Computed values

1. Ag2Al7 (P-31m): PET-OMat-S (machine-learned potential) isotropic shear modulus μ (Hill approximation) 22.91 GPa, polycrystalline Young's modulus (Hill) 62.68 GPa, elastic modulus C11 110.0 GPa, elastic modulus C12 57.34 GPa, elastic modulus C13 69.44 GPa, elastic modulus C33 100.8 GPa